Calculated properties

[optB86b-vdW] a parallel bilayer of WSe2 sliding from AbA BcB to AbA CaC stacking, under a vertical pressure of 8 GPa, sites lettered from the bottom, anions in capitals (remark: not checked against measurements; sensitive to the choice of valence shells): sliding barrier = 64.83 meV per unit cell, sliding barrier per area = 6.888 meV/Å², peak interlayer shear stress = 1811 MPa
[r²SCAN+rVV10] two-quintuple-layer α-In2Se3 slab (tetrahedral sides away from the van der Waals gap) during interlayer slip from AbBcA-BaCcB to AbBcA-CbAaC, -4% in-plane biaxial strain, sites labeled bottom to top, uppercase for anions and lowercase for cations (remark: not checked against measurements; a layer's own planes slip at some shifts, so it may keep its form only by symmetry; a change to the β form may be easier than sliding): sliding barrier = 16.69 meV per unit cell, sliding barrier per area = 1.289 meV/Å²
[r²SCAN+rVV10] bilayer of α-In2Se3-type Ga2S3 (fourfold side down) sliding from AbBcA BcCaB to AbBcA CaAbC stacking, stacking sequence read from the bottom up, capital letters denote anions (remark: not checked against measurements; a change to the β form may be easier than sliding): sliding barrier (out of AbBcA BcCaB stacking) = 14.92 meV per unit cell, sliding barrier per area (out of AbBcA BcCaB stacking) = 1.334 meV/Å², sliding barrier (out of AbBcA CaAbC stacking) = 14.25 meV per unit cell